First-principles data

formula, space group, lab value, theory, remark, E_form [eV/atom]
ordered Mg2Ir2GaSi0.5Ge0.5, No. 107, -, HSE, -, -0.60
gadolinium dicarbide, No. 12, GdC2 (I4/mmm): formation enthalpy -25 kcal/mol (298 K), HSE, -, -0.26
HgMnSSe, No. 8, -, N12, doubtful: it includes the strain energy of another functional's geometry, -0.10
Zr2CoNiSb2, No. 115, -, r²SCAN, -, -0.73
AuZn5, No. 65, -, AM05, -, -0.08
Ba2PtCuZn6, Fm-3m, -, GGA-PBEsol, -, -0.21
FeCo2PdN, No. 123, -, r²SCAN, -, -0.13
HfTiNbSn, No. 99, -, r²SCAN, -, -0.28
TaWS3Se, No. 156, -, rVV10, -, -0.91
tantalum diboride, No. 166, "TaB2 (hexagonal, P6/mmm): formation enthalpy -209.2 kJ/mol (298 K)", r²SCAN, -, -0.69
Sr2RuAlO6, No. 225, -, r²SCAN, not the ground state, -2.65
ZrTiSe4, P2/m, -, DFT-LDA, doubtful: it includes the strain energy of another functional's geometry, -1.21
LaRuAuGa2, No. 129, -, WC, doubtful: it includes the strain energy of another functional's geometry, -0.50
Ba2LaNbO6, No. 12, -, HSE, doubtful: it includes the strain energy of another functional's geometry, -3.18
HfPdAs, No. 189, -, GGA-PBEsol, -, -0.85
SnVPt2Se8, No. 10, -, r²SCAN, doubtful: it includes the strain energy of another functional's geometry, -0.50